Al7Co [P2/m], (110) surface plane, slab thickness = 9.6 Å by LDA (remark: doubtful: it includes the strain energy of another functional's geometry) → surface energy σ 0.75 J/m^2
CuAl2 [C2/m], (100) surface plane, slab thickness = 4.0 Å by EAM (force field) → surface energy σ 1.41 J/m^2